Computed values

Calculations on the isolated neutral Zn–Pd diatomic system (lowest-energy electronic solution found, vs. two non-interacting atoms) with scalar-relativistic LDA (remark: not checked against measurements) yield a pair potential V(r) at r = 2.2 Å of -1.804 eV.
Calculations on the isolated neutral Co–Tc diatomic system (lowest-energy electronic solution found, vs. two non-interacting atoms) with scalar-relativistic r²SCAN (remark: not checked against measurements) yield a pair potential V(r) at r = 0.6 Å of 1001.2 eV, a pair potential V(r) at r = 0.7 Å of 535.5 eV and a pair potential V(r) at r = 0.8 Å of 298.6 eV.
With scalar-relativistic LDA, we obtain for an isolated pair of neutral Be and Mo atoms (lowest electronic state found, relative to the separate atoms) (remark: not checked against measurements) a pair potential V(r) at r = 1.4 Å of 4.756 eV, a pair potential V(r) at r = 1.5 Å of 2.896 eV, a pair potential V(r) at r = 1.6 Å of 1.585 eV, a pair potential V(r) at r = 1.8 Å of -0.115 eV, a pair potential V(r) at r = 2 Å of -0.831 eV and a pair potential V(r) at r = 2.2 Å of -1.306 eV.
Calculations on a neutral Al atom interacting with a second neutral Al atom in vacuum (lowest-energy electronic solution found, vs. two non-interacting atoms) with scalar-relativistic MP2 (remark: not checked against measurements) yield a pair potential V(r) at r = 0.1 Å of 12488.3 eV, a pair potential V(r) at r = 0.125 Å of 8770.0 eV, a pair potential V(r) at r = 0.15 Å of 6474.0 eV, a pair potential V(r) at r = 0.2 Å of 3829.9 eV, a pair potential V(r) at r = 0.25 Å of 2413.7 eV and a pair potential V(r) at r = 0.3 Å of 1602.1 eV.
Calculations on the isolated neutral Ga–Bi diatomic system (lowest-energy electronic solution found, vs. two non-interacting atoms) with scalar-relativistic MP2 (remark: not checked against measurements; lacks spin-orbit coupling, which matters here) yield a pair potential V(r) at r = 1.1 Å of 133.3 eV, a pair potential V(r) at r = 1.2 Å of 83.91 eV, a pair potential V(r) at r = 1.3 Å of 53.30 eV, a pair potential V(r) at r = 1.4 Å of 33.97 eV, a pair potential V(r) at r = 1.5 Å of 21.52 eV and a pair potential V(r) at r = 1.6 Å of 13.40 eV.
With scalar-relativistic ωB97M-V, we obtain for an isolated pair of neutral P and Hg atoms (lowest electronic state found, relative to the separate atoms) (remark: not checked against measurements) a pair potential V(r) at r = 2 Å of 1.419 eV, a pair potential V(r) at r = 2.2 Å of 0.572 eV, a pair potential V(r) at r = 2.4 Å of 0.102 eV and a pair potential V(r) at r = 2.6 Å of -0.042 eV.
Calculations on a neutral Be atom interacting with a second neutral Be atom in vacuum (lowest-energy electronic solution found, vs. two non-interacting atoms) with scalar-relativistic LDA (remark: not checked against measurements) yield a pair potential V(r) at r = 0.6 Å of 41.36 eV, a pair potential V(r) at r = 0.7 Å of 28.02 eV, a pair potential V(r) at r = 0.8 Å of 20.24 eV, a pair potential V(r) at r = 0.9 Å of 15.09 eV, a pair potential V(r) at r = 1 Å of 11.22 eV and a pair potential V(r) at r = 1.1 Å of 8.174 eV.
Calculations on the isolated neutral Ta–Au diatomic system (lowest-energy electronic solution found, vs. two non-interacting atoms) with scalar-relativistic ωB97M-V (remark: not checked against measurements) yield a pair potential V(r) at r = 1 Å of 305.3 eV.
Calculations on the isolated neutral K–Tl diatomic system (lowest-energy electronic solution found, vs. two non-interacting atoms) with scalar-relativistic ωB97M-V (remark: not checked against measurements; lacks spin-orbit coupling, which matters here) yield a pair potential V(r) at r = 1 Å of 179.3 eV, a pair potential V(r) at r = 1.1 Å of 120.4 eV, a pair potential V(r) at r = 1.2 Å of 82.22 eV, a pair potential V(r) at r = 1.3 Å of 56.86 eV, a pair potential V(r) at r = 1.4 Å of 39.70 eV and a pair potential V(r) at r = 1.5 Å of 27.95 eV.
Calculations on the isolated neutral C–O diatomic system (lowest-energy electronic solution found, vs. two non-interacting atoms) with scalar-relativistic PBE0 (remark: not checked against measurements) yield a pair potential V(r) at r = 0.05 Å of 9977.2 eV, a pair potential V(r) at r = 0.07 Å of 6394.6 eV, a pair potential V(r) at r = 0.1 Å of 3844.1 eV, a pair potential V(r) at r = 0.125 Å of 2713.3 eV, a pair potential V(r) at r = 0.15 Å of 1994.0 eV and a pair potential V(r) at r = 0.2 Å of 1168.5 eV.
With scalar-relativistic Hartree-Fock, we obtain for the isolated neutral Be–Lu diatomic system (lowest-energy electronic solution found, vs. two non-interacting atoms) (remark: not checked against measurements) a pair potential V(r) at r = 0.45 Å of 627.5 eV, a pair potential V(r) at r = 0.5 Å of 458.1 eV, a pair potential V(r) at r = 0.6 Å of 260.5 eV, a pair potential V(r) at r = 0.7 Å of 158.7 eV, a pair potential V(r) at r = 0.8 Å of 100.1 eV and a pair potential V(r) at r = 0.9 Å of 64.08 eV.
With scalar-relativistic PBE0, we obtain for the isolated neutral Br–Hg diatomic system (lowest-energy electronic solution found, vs. two non-interacting atoms) (remark: not checked against measurements) a pair potential V(r) at r = 0.8 Å of 621.1 eV, a pair potential V(r) at r = 0.9 Å of 382.1 eV, a pair potential V(r) at r = 1 Å of 237.4 eV, a pair potential V(r) at r = 1.1 Å of 149.8 eV, a pair potential V(r) at r = 1.2 Å of 96.02 eV and a pair potential V(r) at r = 1.3 Å of 62.18 eV.
Calculations on an isolated pair of neutral He and Co atoms (lowest electronic state found, relative to the separate atoms) with scalar-relativistic PBE0 (remark: not checked against measurements) yield a pair potential V(r) at r = 0.05 Å of 10722.3 eV, a pair potential V(r) at r = 0.07 Å of 6759.8 eV, a pair potential V(r) at r = 0.1 Å of 3984.6 eV, a pair potential V(r) at r = 0.125 Å of 2801.7 eV, a pair potential V(r) at r = 0.15 Å of 2067.3 eV and a pair potential V(r) at r = 0.2 Å of 1218.0 eV.
With scalar-relativistic MP2, we obtain for an isolated pair of neutral F and Mg atoms (lowest electronic state found, relative to the separate atoms) (remark: not checked against measurements; the basis may hold a barely bound electron too tightly) a pair potential V(r) at r = 0.125 Å of 5766.5 eV.
With scalar-relativistic ωB97M-V, we obtain for the isolated neutral Na–Lu diatomic system (lowest-energy electronic solution found, vs. two non-interacting atoms) (remark: not checked against measurements) a pair potential V(r) at r = 0.6 Å of 618.8 eV, a pair potential V(r) at r = 0.7 Å of 354.0 eV, a pair potential V(r) at r = 0.8 Å of 214.4 eV, a pair potential V(r) at r = 0.9 Å of 137.1 eV, a pair potential V(r) at r = 1 Å of 91.12 eV and a pair potential V(r) at r = 1.1 Å of 61.63 eV.
With scalar-relativistic LDA, we obtain for the isolated neutral He–Rh diatomic system (lowest-energy electronic solution found, vs. two non-interacting atoms) (remark: not checked against measurements) a pair potential V(r) at r = 0.7 Å of 64.10 eV, a pair potential V(r) at r = 0.8 Å of 37.64 eV, a pair potential V(r) at r = 0.9 Å of 22.07 eV, a pair potential V(r) at r = 1 Å of 12.68 eV, a pair potential V(r) at r = 1.1 Å of 7.023 eV and a pair potential V(r) at r = 1.2 Å of 3.662 eV.
Calculations on the isolated neutral B–Tc diatomic system (lowest-energy electronic solution found, vs. two non-interacting atoms) with scalar-relativistic MP2 (remark: not checked against measurements) yield a pair potential V(r) at r = 0.125 Å of 9915.8 eV, a pair potential V(r) at r = 0.15 Å of 7165.9 eV, a pair potential V(r) at r = 0.2 Å of 4204.2 eV, a pair potential V(r) at r = 0.25 Å of 2722.0 eV, a pair potential V(r) at r = 0.3 Å of 1816.1 eV and a pair potential V(r) at r = 0.35 Å of 1238.9 eV.
With scalar-relativistic Hartree-Fock, we obtain for the isolated neutral Ne–Si diatomic system (lowest-energy electronic solution found, vs. two non-interacting atoms) (remark: not checked against measurements) a pair potential V(r) at r = 1.4 Å of 5.345 eV, a pair potential V(r) at r = 1.5 Å of 3.756 eV, a pair potential V(r) at r = 1.6 Å of 2.711 eV, a pair potential V(r) at r = 1.8 Å of 1.488 eV, a pair potential V(r) at r = 2 Å of 0.839 eV and a pair potential V(r) at r = 2.2 Å of 0.470 eV.
Calculations on an isolated pair of neutral Ti and Hf atoms (lowest electronic state found, relative to the separate atoms) with scalar-relativistic PBE0 (remark: not checked against measurements) yield a pair potential V(r) at r = 0.3 Å of 8897.3 eV, a pair potential V(r) at r = 0.35 Å of 5922.1 eV, a pair potential V(r) at r = 0.4 Å of 4037.3 eV, a pair potential V(r) at r = 0.45 Å of 2805.1 eV, a pair potential V(r) at r = 0.5 Å of 1999.0 eV and a pair potential V(r) at r = 0.6 Å of 1085.9 eV.
Calculations on the isolated neutral Ag–Bi diatomic system (lowest-energy electronic solution found, vs. two non-interacting atoms) with scalar-relativistic MP2 (remark: not checked against measurements) yield a pair potential V(r) at r = 0.6 Å of 2458.9 eV, a pair potential V(r) at r = 0.7 Å of 1426.8 eV, a pair potential V(r) at r = 0.8 Å of 849.6 eV, a pair potential V(r) at r = 0.9 Å of 525.5 eV, a pair potential V(r) at r = 1 Å of 334.9 eV and a pair potential V(r) at r = 1.1 Å of 217.5 eV.
With scalar-relativistic ωB97M-V, we obtain for the isolated neutral Al–Y diatomic system (lowest-energy electronic solution found, vs. two non-interacting atoms) (remark: not checked against measurements) a pair potential V(r) at r = 1.1 Å of 74.12 eV, a pair potential V(r) at r = 1.2 Å of 49.82 eV, a pair potential V(r) at r = 1.3 Å of 33.29 eV, a pair potential V(r) at r = 1.4 Å of 22.31 eV, a pair potential V(r) at r = 1.5 Å of 15.06 eV and a pair potential V(r) at r = 1.6 Å of 10.25 eV.
Calculations on an isolated pair of neutral Fe and Kr atoms (lowest electronic state found, relative to the separate atoms) with scalar-relativistic r²SCAN (remark: not checked against measurements) yield a pair potential V(r) at r = 2 Å of 1.797 eV, a pair potential V(r) at r = 2.2 Å of 0.805 eV, a pair potential V(r) at r = 2.4 Å of 0.379 eV, a pair potential V(r) at r = 2.6 Å of 0.187 eV, a pair potential V(r) at r = 2.8 Å of 0.095 eV and a pair potential V(r) at r = 3 Å of 0.046 eV.
With scalar-relativistic CCSD(T), we obtain for an isolated pair of neutral H and Y atoms (lowest electronic state found, relative to the separate atoms) (remark: not checked against measurements) a pair potential V(r) at r = 0.05 Å of 7493.1 eV, a pair potential V(r) at r = 0.07 Å of 4695.5 eV, a pair potential V(r) at r = 0.1 Å of 2756.8 eV, a pair potential V(r) at r = 0.125 Å of 1919.8 eV, a pair potential V(r) at r = 0.15 Å of 1395.8 eV and a pair potential V(r) at r = 0.2 Å of 808.0 eV.
Calculations on the isolated neutral S–Mn diatomic system (lowest-energy electronic solution found, vs. two non-interacting atoms) with scalar-relativistic LDA (remark: not checked against measurements) yield a pair potential V(r) at r = 1.1 Å of 35.51 eV, a pair potential V(r) at r = 1.2 Å of 21.25 eV, a pair potential V(r) at r = 1.3 Å of 11.85 eV, a pair potential V(r) at r = 1.4 Å of 5.545 eV, a pair potential V(r) at r = 1.5 Å of 1.282 eV and a pair potential V(r) at r = 1.6 Å of -1.494 eV.
With scalar-relativistic MP2, we obtain for the isolated neutral Tc–Tl diatomic system (lowest-energy electronic solution found, vs. two non-interacting atoms) (remark: not checked against measurements; lacks spin-orbit coupling, which matters here) a pair potential V(r) at r = 1.1 Å of 183.5 eV, a pair potential V(r) at r = 1.2 Å of 120.6 eV, a pair potential V(r) at r = 1.3 Å of 79.75 eV, a pair potential V(r) at r = 1.4 Å of 52.81 eV, a pair potential V(r) at r = 1.5 Å of 34.99 eV and a pair potential V(r) at r = 1.6 Å of 23.17 eV.
Calculations on the isolated neutral Cr–Sn diatomic system (lowest-energy electronic solution found, vs. two non-interacting atoms) with scalar-relativistic PBE0 (remark: not checked against measurements) yield a pair potential V(r) at r = 0.3 Å of 7746.8 eV, a pair potential V(r) at r = 0.35 Å of 5218.8 eV, a pair potential V(r) at r = 0.4 Å of 3650.2 eV, a pair potential V(r) at r = 0.45 Å of 2641.8 eV, a pair potential V(r) at r = 0.5 Å of 1952.6 eV and a pair potential V(r) at r = 0.6 Å of 1058.4 eV.
Calculations on the isolated neutral Ag–Cd diatomic system (lowest-energy electronic solution found, vs. two non-interacting atoms) with scalar-relativistic LDA (remark: not checked against measurements) yield a pair potential V(r) at r = 2.4 Å of -0.738 eV and a pair potential V(r) at r = 2.6 Å of -0.880 eV.
With scalar-relativistic Hartree-Fock, we obtain for the isolated neutral Ca–Pd diatomic system (lowest-energy electronic solution found, vs. two non-interacting atoms) (remark: not checked against measurements) a pair potential V(r) at r = 2 Å of 1.021 eV.
With scalar-relativistic PBE0, we obtain for the isolated neutral Al–Se diatomic system (lowest-energy electronic solution found, vs. two non-interacting atoms) (remark: not checked against measurements; the basis may hold a barely bound electron too tightly) a pair potential V(r) at r = 0.6 Å of 520.0 eV.
With scalar-relativistic LDA, we obtain for the isolated neutral Mg–Zn diatomic system (lowest-energy electronic solution found, vs. two non-interacting atoms) (remark: not checked against measurements) a pair potential V(r) at r = 1.1 Å of 37.44 eV, a pair potential V(r) at r = 1.2 Å of 25.35 eV, a pair potential V(r) at r = 1.3 Å of 17.78 eV, a pair potential V(r) at r = 1.4 Å of 12.80 eV, a pair potential V(r) at r = 1.5 Å of 9.384 eV and a pair potential V(r) at r = 1.6 Å of 6.866 eV.
Calculations on the isolated neutral Sc–W diatomic system (lowest-energy electronic solution found, vs. two non-interacting atoms) with scalar-relativistic MP2 (remark: not checked against measurements) yield a pair potential V(r) at r = 0.4 Å of 4008.1 eV, a pair potential V(r) at r = 0.45 Å of 2796.3 eV, a pair potential V(r) at r = 0.5 Å of 2000.7 eV, a pair potential V(r) at r = 0.6 Å of 1094.9 eV, a pair potential V(r) at r = 0.7 Å of 628.5 eV and a pair potential V(r) at r = 0.8 Å of 364.5 eV.
With scalar-relativistic LDA, we obtain for the isolated neutral Sc–Ag diatomic system (lowest-energy electronic solution found, vs. two non-interacting atoms) (remark: not checked against measurements) a pair potential V(r) at r = 0.6 Å of 969.2 eV, a pair potential V(r) at r = 0.7 Å of 548.8 eV, a pair potential V(r) at r = 0.8 Å of 319.5 eV, a pair potential V(r) at r = 0.9 Å of 194.0 eV, a pair potential V(r) at r = 1 Å of 121.7 eV and a pair potential V(r) at r = 1.1 Å of 77.62 eV.